First-principles data

* IrHf₂ (#227): DFT (r2SCAN) Hf-5d N(EF) per eV per Hf atom 0.84, Ir-5d N(EF) per eV per Ir atom 0.38